Calculated properties

Compound	Symmetry	System	Theory	Remark	Result
amorphous oxide with a metal composition of In:Ga:Zn = 1:1:4	-	Zn atom (with a share of the trapped electrons; neighbours O at 1.96, 2.00 and 2.08 Å; nearest metal Zn at 2.58 Å; 5.12 Å from the defect) at interstitial H (charge -1; as a hydroxyl; nearest metals Zn at 2.5 Å, In at 2.5 Å, Zn at 2.6 Å, Zn at 2.6 Å and In at 2.7 Å)	r2SCAN meta-GGA	such values missed their lab check; a learned potential made the glass; it may ionize in a larger cell; metals trap two of the electrons, and in HSE06 such forms are almost never as stable as charge +1; includes a lasting rearrangement of the glass	⁶⁷Zn quadrupolar coupling constant C_Q 21.2 MHz; EFG asymmetry parameter η 0.87
amorphous InGaZnO4 with 6.9 OH per nm²	-	O atom (in ClMoO2; bonded to Mo; accepting an H bond from O; one of 2 alike) of the adsorbed product of the step O-H* + MoO2Cl2 → O-MoO2Cl* + HCl, coverage 0.86 per nm²	HSE06 ΔSCF on r²SCAN+rVV10 geometries	its lab check passed, but had no case like this; one small patch, and a learned potential made the glass; the surface is metastable, as it has a lower form; the product may have lower forms; less sure, as electrons probably drifted into a level that the hole pulls down	O 1s binding energy (referenced to the vacuum level of the adsorbate-free surface, calibrated to one measured line) 536.05 eV; O 1s CLS relative to the substrate component 1.51 eV
atomic Cl adsorbed on Si-terminated CoSi2(111) precovered with 2.7 Co per nm²	-	1.12 nm² cell	rev-vdW-DF2	-	shortest Cl–Co bond length between adsorbate and surface 2.26 angstrom; shortest Cl–Si bond length between adsorbate and surface 2.35 angstrom
monoclinic hafnia	#14	arsenic substituting for oxygen (As<sub>O</sub>), oxygen site having 4 hafnium neighbours, mean distance 2.20 Å, excess of spin-up over spin-down worth 0 μB at charge +3 and 1 μB at charge +2, charge +2 relaxed to a metastable form	r2SCAN meta-GGA	it has rearranged away from the named sites; one charge is never the lowest (negative U)	mass-weighted structural difference ΔQ = (Σ m<sub>i</sub> ΔR_i²)^½ between charge states +3 and +2 4.23 amu^½ Å; largest atom displacement on changing charge state, +3/+2 0.37 angstrom
Sr + In system (two neutral atoms in free space)	-	lowest state found, E(AB) − E(A) − E(B)	scalar-relativistic LDA	not checked against measurements	V(r = 0.7 Å) 934.1 eV; V(r = 0.8 Å) 563.3 eV; V(r = 0.9 Å) 345.1 eV; V(r = 1 Å) 219.2 eV; V(r = 1.1 Å) 144.1 eV; V(r = 1.2 Å) 97.14 eV
alpha-aluminum oxide	-	carbon substituting for oxygen (C<sub>O</sub>), charge 0, spin 1, about C2 symmetry, nucleus: Al with 5 O at 1.83 to 2.06 Å and 1 C at 2.09 Å, 2.09 Å from the atom with the most spin, mean of 2 alike	r²SCAN on HSE06 geometries	the isotropic part lacks core polarization	²⁷Al isotropic hyperfine coupling constant 35.9 MHz; ²⁷Al anisotropic hyperfine constant b (A∥ = a + 2b) 6.11 MHz
interstitial H near the interface of Si4O5N2 on Si(001)	-	0.5 Å into the Si from interface 2, bonded to 1 N at charge +1, bonded to 1 Si at charge -1	r2SCAN meta-GGA	one site in one model; one charge is only metastable; its depth differs with its charge; the same calculation in HSE06 missed its lab check	energy of the +1/0 charge transition level above the valence-band maximum of silicon 1.11 eV; energy of the +1/-1 charge transition level above the valence-band maximum of silicon 0.80 eV
Mo cluster of 5 atoms on β-Si<sub>3</sub>N<sub>4</sub>(10-10) carrying 4.5 NH<sub>2</sub>/nm² and 4.5 NH/nm²	-	adsorption only, no surface reaction	r²SCAN+rVV10	this method missed its lab check; the flat form isn't level	energy of the heaped or upright form less the flat-lying form -2.19 eV
an O vacancy near the interface of orthorhombic Hf0.5Zr0.5O2(100) on amorphous SiO2	-	4.5 Å into the orthorhombic Hf0.5Zr0.5O2 from interface 1, at a site bonded to 2 Hf + 1 Zr	HSE06 hybrid DFT	one site in one model; shallow levels aren't counted	preferred charge state with E<sub>F</sub> at the top of the valence band of orthorhombic Hf<sub>0.5</sub>Zr<sub>0.5</sub>O<sub>2</sub> 2 e; thermodynamically stable charge state at E<sub>F</sub> = E<sub>CBM</sub> of orthorhombic Hf<sub>0.5</sub>Zr<sub>0.5</sub>O<sub>2</sub> 0.00 e
the gas-phase ligand exchange RuF5 + SiH2Cl2 → RuClF4 + SiH2ClF	-	-	ωB97M-V//ωB97X-D3(BJ)	not checked against measurements	quartet-path enthalpy barrier at 298 K measured from the separated reactants -57.5 kJ mol⁻¹
reaction Ti(N(CH3)2)2(NH2)Cl2* → Ti(N(CH3)2)2(NH2)Cl* + Cl* on N/Ti-terminated TiN(100)	-	-	rev-vdW-DF2	this method missed its lab check	activation barrier relative to the adsorbed reactant 0.57 eV
amorphous Ga-Zn oxide (Ga:Zn = 1:1)	-	Zn atom (neighbours O at 1.98, 2.04 and 2.09 Å; H at 1.68 Å; nearest metal Zn at 2.98 Å; 1.6 Å from the defect) at an O vacancy holding one H (charge +1; as H on metal; the missing O was bonded to 2 Ga and 2 Zn; nearest metals Zn at 1.6 Å, Zn at 1.9 Å, Ga at 3.1 Å, Zn at 3.1 Å and Ga at 3.2 Å)	HSE06 ΔSCF on r²SCAN geometries	not checked against measurements; a learned potential made the glass; includes a lasting rearrangement of the glass; without the cell's charged background, about 0.2 eV higher per unit of positive charge	Zn 2p BE shift vs. mean Zn BE of the defect-free film 0.29 eV
bare (0001)-oriented ruthenium surface	-	C atom (bonded to 3 H and Si; one of 3 alike) of intact adsorbed trimethyl(pyrrolidino)silane, 0.99 nm⁻² coverage	r²SCAN on r²SCAN+rVV10 geometries	the hole is probably overscreened in this small cell; a charge-transfer final state, so the main line may lie higher	QTAIM charge of C in the presence of the core hole, including the hole's charge -1.40 e; number of electrons gained by the adsorbate on core-hole formation from Bader analysis, which overestimates the charge transfer 0.57
amorphous SiO<sub>2</sub> with 4.1 OH/nm²	-	reaction O-[C4H12NSi]* + HfCp2Cl2 → O-Hf(C5H5)2Cl* + [C4H12NSi]Cl (HfCp2Cl2 = dichlorobis(cyclopentadienyl)hafnium) at a full inhibitor layer of bis(dimethylamino)dimethylsilane (bound by SiMe2(NMe2)2 + H* → SiC4H12N* + C2H7N; 2.1 per nm²), less one molecule per cell,, simulation cell cross-section 1.45 nm²	ωB97M-V//r²SCAN+rVV10	not checked against measurements; a spectator ligand has slipped on or left its metal; one patch of a glass that a learned potential made; the reference layer relaxed to a lower form; the slab has a lower form	apparent activation energy relative to the separated reactants 2.06 eV; E<sub>a</sub> from the adsorbed state 3.04 eV
gas-phase reaction Ti(NMe2)3(OCH2CF3) → Ti(NMe2)3 + OCH2CF3	-	-	a collision-limit estimate on ωB97M(2)//PBE0-D3(BJ)	not checked against measurements	upper limit of log10 k∞ (k∞ in s⁻¹) at 200 °C -31.8; upper limit of log10 k∞ (k∞ in s⁻¹) at 300 °C -22.7; upper limit of log10 k∞ (k∞ in s⁻¹) at 400 °C -16.3
Mo (110), bare	-	bis(cyclopentadienyl)dihydridomolybdenum adsorbed on a full inhibitor layer of acetylacetone (enol) (bound by Hacac → C5H7O2* + ½ H2; 3.3 per nm²), less one molecule per cell,, simulation cell cross-section 1.54 nm²	transition-state theory on r²SCAN+rVV10	not checked against measurements; with estimated vibrations	activation energy for molecular desorption from the Arrhenius equation at 250 °C 0.71 eV; log10 of the prefactor of molecular desorption in s⁻¹ at 250 °C 17.0; log10 of the molecular desorption rate constant in s⁻¹ at 150 °C 8.5; log10 of the molecular desorption rate constant in s⁻¹ at 250 °C 10.2; log10 of the molecular desorption rate constant in s⁻¹ at 350 °C 11.2